First-principles data

According to r2SCAN+rVV10, the band of the bend of OH bonded to Hf and Si (one mode per cell) at the reacting site after the step O-HfBr3* + H → O-HfBr2* + HBr (earlier: HfBr4 binds at O-H and loses Br as HBr) on α-cristobalite SiO$_2$(101) surface with 4.9 single silanol groups per nm² (1.6 nm² supercell) (remark: not checked against measurements; the product may have lower forms) has an infrared band strength per cell for out-of-plane polarisation of 120 km/mol.